Calculated properties

## NiAs-type AlP (P63/mmc)
TM results
density of states within about 0.2 eV of the Fermi energy: 0.155 states/eV per atom
average band velocity magnitude at EF: 5.903 10⁵ m/s